Simulation summary

Compound & Space group & Theory & Remark & Mixing enthalpy with respect to I4/mmm ZrV2Ga4 and I4/mmm ZrMo2Ga4 [meV/atom] \\
\hline
tetragonal ZrVMoGa4 & I-4m2, #119 & LAK & doubtful: it includes the strain energy of another functional's geometry & -13.35 \\